DFT results

the product complex of the gas-phase reaction Hf(CH3)2Cp2 + SiH(NH2)3 → HfH(CH3)Cp2 + Si(CH3)(NH2)3, singlet; second reactant: a molecular model of a hydride on nitride; surface modeled: silicon nitride by r2SCAN-D4//ωB97X-D3(BJ) (remark: not checked against measurements) → H − H(separated reactants) at 298 K -54.0 kJ/mol
product complex of the gas-phase reaction Si(OCH3)3(CH2CH2CH3) + B(OH)(OSiH3)2 → Si(OCH3)2(CH2CH2CH3)(OB(OSiH3)2) + CH3OH, singlet; second reactant: a molecular model of boron's hydroxyl; surface modeled: silica by ωB97M-V//ωB97X-D3(BJ) (remark: not checked against measurements) → H − H(separated reactants) at 298 K -43.2 kJ/mol
the reactant complex of the gas-phase ligand exchange IrF6 + Zn(C2H5)2 → Ir(C2H5)F5 + Zn(C2H5)F, quartet by r2SCAN-D4//ωB97X-D3(BJ) (remark: not checked against measurements; strong spin-orbit coupling is left out) → H − H(separated reactants) at 298 K -184.8 kJ/mol
reactant complex of the gas-phase abstraction Ni(dmap)2 + H → Ni(CH3N(CH2)CH2CH(CH3)O)(dmap) + H2, doublet; dmap: 1-dimethylamino-2-propoxide by PBE0-D3(BJ)//ωB97X-D3(BJ) (remark: not checked against measurements) → H − H(separated reactants) at 298 K -82.3 kJ/mol
reactant complex of the gas-phase reaction HfCp2Cl2 + SiH(OSiH3)3 → Hf(Si(OSiH3)3)Cp2Cl + HCl, singlet; second reactant: a molecular model of a hydride; surface modeled: silica by ωB97M-V//ωB97X-D3(BJ) (remark: not checked against measurements) → H − H(separated reactants) at 298 K -30.1 kJ/mol
pre-reaction complex of the gas-phase ligand exchange WCl<sub>5</sub> + SiH(CH<sub>3</sub>)<sub>3</sub> → WHCl<sub>4</sub> + SiCl(CH<sub>3</sub>)<sub>3</sub>, doublet by PW6B95-D3(BJ)//ωB97X-D3(BJ) (remark: not checked against measurements; strong spin-orbit coupling is left out) → H − H(separated reactants) at 298 K -48.0 kJ/mol
the product complex of the gas-phase protolysis IrF6 + HI → IrF5I + HF, quartet by ωB97M-V//ωB97X-D3(BJ) (remark: not checked against measurements; strong spin-orbit coupling is left out) → H − H(separated reactants) at 298 K -127.0 kJ/mol
product complex of the vapor-phase ligand redistribution GaF<sub>3</sub> + SiH<sub>2</sub>Cl<sub>2</sub> → GaClF<sub>2</sub> + SiH<sub>2</sub>ClF, singlet by PBE0-D3(BJ)//ωB97X-D3(BJ) (remark: not checked against measurements) → H − H(separated reactants) at 298 K -122.3 kJ/mol
product complex of the gas-phase ligand exchange SiH3N(CH3)2 + Al(CH3)3 → SiH2(CH3)(N(CH3)2) + AlH(CH3)2, singlet by r2SCAN-D4//ωB97X-D3(BJ) (remark: not checked against measurements) → H − H(separated reactants) at 298 K -108.4 kJ/mol
reactant complex of the gas-phase abstraction Ni(tmeda)Cl2 + CH3 → Ni(tmeda)Cl + CH3Cl, doublet; tmeda: tetramethylethylenediamine by r2SCAN-D4//ωB97X-D3(BJ) (remark: not checked against measurements; spin-contaminated) → H − H(separated reactants) at 298 K -80.1 kJ/mol
reactant complex of the gas-phase reaction HfCpCl3 + Si(O)(OSiH3)2 → Hf(OSiCl(OSiH3)2)CpCl2, singlet; second reactant: a molecular model of a silanone, which is an Si=O; surface modeled: silica by r2SCAN-D4//ωB97X-D3(BJ) (remark: not checked against measurements) → H − H(separated reactants) at 298 K -89.9 kJ/mol
the reactant complex of the gas-phase reaction MoCl5 + SiH3NHSiH3 → Mo(N(SiH3)2)Cl4 + HCl, doublet; second reactant: a molecular model of an imide bridge; surface modeled: silicon nitride by r2SCAN-D4//ωB97X-D3(BJ) (remark: not checked against measurements) → H − H(separated reactants) at 298 K -56.0 kJ/mol
entrance complex for the MoF<sub>4</sub> + CH<sub>3</sub>F abstraction channel of the gas-phase MoF<sub>5</sub> + CH<sub>3</sub> reaction, triplet by PBE0-D3(BJ)//ωB97X-D3(BJ) (remark: not checked against measurements) → H − H(separated reactants) at 298 K -29.0 kJ/mol
an intermediate of the gas-phase reaction HN(CH3)2 + Si(OH)(OSiH3)3 → H2O + Si(OSiH3)3(N(CH3)2), singlet, whose only reacting bonds are the old H-N and the new Si-N; second reactant: a molecular model of a lone silanol; surface modeled: silica by r2SCAN-D4//ωB97X-D3(BJ) (remark: not checked against measurements) → H − H(separated reactants) at 298 K 79.4 kJ/mol
product complex for the gas-phase abstraction reaction MoO<sub>2</sub>Br<sub>2</sub> + CH<sub>3</sub> → MoO<sub>2</sub>Br + CH<sub>3</sub>Br, doublet by PW6B95-D3(BJ)//ωB97X-D3(BJ) (remark: not checked against measurements) → H − H(separated reactants) at 298 K -17.3 kJ/mol
the product complex of the gas-phase ligand exchange MoCl5 + SiH(CH3)3 → MoHCl4 + SiCl(CH3)3, doublet by r2SCAN-D4//ωB97X-D3(BJ) (remark: not checked against measurements) → H − H(separated reactants) at 298 K -68.6 kJ/mol
an intermediate of the gas-phase addition MoOCl3 + BH3 → MoH(BH2O)Cl3, doublet, with both the old and the new bonds by r2SCAN-D4//ωB97X-D3(BJ) (remark: not checked against measurements) → H − H(separated reactants) at 298 K -89.3 kJ/mol
intermediate of the gas-phase protolysis CoCp2 + HI → CoCpI + CpH, doublet, whose only reacting bonds are the old Co-C and the new H-C by PW6B95-D3(BJ)//ωB97X-D3(BJ) (remark: not checked against measurements) → H − H(separated reactants) at 298 K 60.5 kJ/mol
an intermediate of the gas-phase reaction MoOF4 + Si(NH2)3 → MoF4 + Si(O)(NH2)3, doublet, with both the old and the new bonds; second reactant: a molecular model of a K centre, which is a threefold Si with an unpaired electron; surface modeled: silicon nitride by PBE0-D3(BJ)//ωB97X-D3(BJ) (remark: not checked against measurements) → H − H(separated reactants) at 298 K -288.1 kJ/mol
reactant complex of the gas-phase abstraction Ti(N(CH3)2)4 + OH → Ti(CH3NCH2)(N(CH3)2)3 + H2O, doublet by PW6B95-D3(BJ)//ωB97X-D3(BJ) (remark: not checked against measurements) → H − H(separated reactants) at 298 K -205.5 kJ/mol
product complex of the gas-phase protolysis Sc(N(CH3)2)3 + HCl → Sc(N(CH3)2)2Cl + HN(CH3)2, singlet by PBE0-D3(BJ)//ωB97X-D3(BJ) (remark: not checked against measurements) → H − H(separated reactants) at 298 K -260.6 kJ/mol
reactant complex of the gas-phase reaction Si(CH3)2(N(CH3)2)2 + cyclo[OSiH2OSiH2] → Si(CH3)2(N(CH3)2)(OSiH2OSiH2N(CH3)2), singlet; second reactant: a molecular model of a siloxane ring of two Si; surface modeled: silica by r2SCAN-D4//ωB97X-D3(BJ) (remark: not checked against measurements) → H − H(separated reactants) at 298 K -53.6 kJ/mol
product complex of the vapor-phase ligand redistribution SnCl<sub>4</sub> + Zn(C<sub>2</sub>H<sub>5</sub>)<sub>2</sub> → Sn(C<sub>2</sub>H<sub>5</sub>)Cl<sub>3</sub> + Zn(C<sub>2</sub>H<sub>5</sub>)Cl, singlet by ωB97M-V//ωB97X-D3(BJ) (remark: not checked against measurements) → H − H(separated reactants) at 298 K -145.3 kJ/mol
reactant complex of the gas-phase reaction Al(CH3CH(CH3)O)(CH3)2 + Si(OH)(OSiH3)3 → Al(OSi(OSiH3)3)(CH3CH(CH3)O)(CH3) + CH4, singlet; second reactant: a molecular model of a lone silanol; surface modeled: silica by ωB97M-V//ωB97X-D3(BJ) (remark: not checked against measurements) → H − H(separated reactants) at 298 K -99.3 kJ/mol